| compound | symmetry | theory | remark | energy of mixing from MoNi4 and CrNi4 in the I4/m structure [meV/atom] |
|---|---|---|---|---|
| CrMoNi8 | P4/m | LDA | doubtful: it includes the strain energy of another functional's geometry | 5.278 |